Calculated properties

the aqueous cleavage of the Si-N bond of SiF2-NH in the ring SiF2NH(SiH2NH)2 (a cluster model of silicon nitride) by HF, 3 further explicit waters, etchant at 1 mol/L, associative path by ωB97M-V/SMD//B3LYP-D4 (remark: this method missed its lab check) -> ΔG(separated reactants → reactant complex) at 25 °C 32.0 kJ/mol, Gibbs free energy of the first transition state (Si-F bond formation and H transfer) relative to the separated reactants at 25 °C 49.2 kJ/mol, G_rel of the 1st intermediate (adduct, T = 25 °C, referenced to separated reactants) 11.8 kJ/mol, free energy at 25 °C of the second activated complex (2 hydrogen transfers) relative to the sum of the individual reactant free energies 33.3 kJ/mol, Gibbs energy ΔG of the 2nd intermediate (addition complex) relative to the infinitely separated reactants at 25 °C -14.0 kJ/mol, ΔG(isolated reactants → TS3) at 25 °C with the Si-O bond forming in TS3 7.2 kJ/mol
aqueous-phase Si–O bond scission by HF in the Si model cluster SiH(SiH₃)₂-OH, explicit solvation by 3 further H2O, 1 mol dm⁻³ etchant, by an associative mechanism by PBE0-D3(BJ)/SMD//B3LYP-D4 (remark: this method missed its lab check) -> ΔG(separated reactants → reactant complex) at 25 °C 17.1 kJ/mol, G_rel of the intermediate (adduct, 25 °C, separated reactants as reference) 58.9 kJ/mol, Gibbs energy ΔG of the post-reactive complex relative to the reactants at infinite separation (25 °C) 14.0 kJ/mol
neutral aqueous hydrolysis of Ga(OH)₂(H₂O)–AsH₂ (a cluster mimicking GaAs) at the Ga–As bond, hydrolytic cleavage in neat water with 4 additional explicit waters by LC-ωPBE-D3(BJ)/SMD//B3LYP-D4 (remark: this method missed its lab check; includes the metal's uptake of water; the metal may hold too few waters) -> ΔG(separated reactants → reactant complex) at 25 °C -7.0 kJ/mol, ΔG‡ of the first step (H transfer) measured from the separated reactants at 25 °C 59.6 kJ/mol, Gibbs energy of the reaction intermediate referenced to the infinitely separated reactants (bond still intact, nothing newly coordinated to the metal except water, 25 °C) 22.5 kJ/mol, Gibbs energy ΔG of the post-reactive complex relative to the reactants at infinite separation (25 °C) 2.4 kJ/mol
the aqueous cleavage of the Si-H bond of Si(GeH3)(SiH3)(OH)-H (a cluster model of SiGe) by water, 3 further explicit waters, in pure water, direct path with no adduct by ωB97M-V/C-PCM//B3LYP-D4 (remark: this method missed its lab check) -> ΔG(separated reactants → reactant complex) at 25 °C 18.3 kJ/mol, ΔG‡ vs. separated reactants (Si–O formation, Si–H cleavage, 3 H transfers, 25 °C) 119.4 kJ/mol, Gibbs energy ΔG of the post-reactive complex relative to the reactants at infinite separation (25 °C) -64.0 kJ/mol